DFT results

## rhombohedral F6 Ga1 Sc1 in No. 148
GGA-PBEsol results
electron band mass: 1.21 mₑ

## CdZn5S4Se2 in P3m1
r²SCAN results
electron band mass: 0.17 mₑ

## rhombohedral Ca1 Cd1 Te4 Zn2 in No. 160
LDA results
electron band mass: 0.09 mₑ

## rhombohedral Al2 C1 N1 O1 Sc1 in No. 166
r²SCAN+rVV10 results
electron band mass: 0.84 mₑ

## monoclinic Ra1 Se2 in No. 15
mTASK results
electron band mass: 0.32 mₑ

## monoclinic Cl4 Cs1 In2 Tl1 in No. 10
r²SCAN results
remark: doubtful
electron band mass: 0.46 mₑ

## cubic Br6 K2 S1 in No. 225
r²SCAN results
electron band mass: 0.34 mₑ

## Cs2AuBr in Fm-3m
vdW-DF3-opt2 results
electron band mass: 0.38 mₑ

## monoclinic Co1 Ir1 Sb2 Te2 in No. 4
vdW-DF3-opt1 results
electron band mass: 0.98 mₑ

## rhombohedral As1 Ga5 In1 N1 P4 in No. 146
r²SCAN results
electron band mass: 0.09 mₑ

## monoclinic Cu2 Ge1 Hg1 S3 Te1 in No. 8
HSE results
electron band mass: 0.13 mₑ

## monoclinic Cd2 K2 S1 Se2 in No. 12
optB86b-vdW results
electron band mass: 0.20 mₑ

## monoclinic Au2 Na2 Te4 Th1 in No. 12
GGA-PBEsol results
remark: doubtful
electron band mass: 0.33 mₑ

## monoclinic O8 Se1 Te3 in No. 5
r²SCAN results
electron band mass: 1.09 mₑ

## orthorhombic ordered CsBr0.75I0.25 in No. 65
r²SCAN+SOC results
electron band mass: 0.38 mₑ

## tetragonal Br6 K2 Li1 Sc1 in No. 87
r²SCAN+D3(BJ)-ATM results
remark: doubtful
electron band mass: 2.87 mₑ

## monoclinic Mg6 S5 Te1 in No. 6
GGA-PBEsol results
electron band mass: 0.24 mₑ

## ScSbCo2O6 in R3
r²SCAN results
remark: not the ground state
electron band mass: 2.31 mₑ

## orthorhombic Ba3 S4 Sn1 in No. 25
r²SCAN+SOC results
electron band mass: 0.40 mₑ

## trigonal C5 Si4 Zr1 in No. 156
r²SCAN results
electron band mass: 0.70 mₑ

## orthorhombic ordered KSn0.5Ge0.5Te2 in No. 42
r²SCAN results
remark: doubtful
electron band mass: 0.35 mₑ

## orthorhombic Ca1 Mg1 P1 Sb1 Sr1 in No. 36
HSE results
electron band mass: 0.32 mₑ

## monoclinic Cu1 Nb3 O8 in No. 15
HISS results
electron band mass: 1.26 mₑ

## monoclinic Bi1 Sb3 Se1 Te5 in No. 8
r²SCAN+D4 results
electron band mass: 0.12 mₑ